DFT results

triclinic C8H8N2O (P-1, #2) / r²SCAN / E_g (r2SCAN, no SOC): 2.72 eV
tetragonal LaMg4Ge2 (P42/mnm, #136) / r²SCAN / unscreened plasma energy of the conduction electrons: 3.93 eV / lowest bare plasma energy over all polarisations: 3.66 eV / energy of the lowest-lying plasmon: 13.11 eV / −ε_1/ε_2 at 633 nm: 0.04 / percentage of solar radiation absorbed by an opaque slab: 42 % / fraction of daylight transmitted by a 10-nm-thick film: 23 %
monoclinic Pr(SO4)(OH) (P21/c, #14) / r²SCAN / m_h* at 4° from [10−1]: 1.7 m_0 / hole mass 22° off the bc-plane normal: 3.9 m_0 / hole effective mass along the b axis: 42 m_0
triclinic RbTcHCl6 (P1, #1) / r2SCAN+rVV10 / formation energy from the elements: -1.26 eV/atom